NiRu3Si8 (space group Pm-3m); DFT (PBEsol); energy of formation -0.38 eV per atom
ScVGe2Si2 (space group Amm2); DFT (PBE) (remark: doubtful: it includes the strain energy of another functional's geometry); energy of formation -0.29 eV per atom
Nb2Cr2CN (space group P4mm); optB88-vdW (remark: doubtful: it includes the strain energy of another functional's geometry); energy of formation -0.71 eV per atom
CaAl2Ga2O7 (space group P-1); MACE-MPA-0+D3(BJ) (machine-learned potential); energy of formation -2.78 eV per atom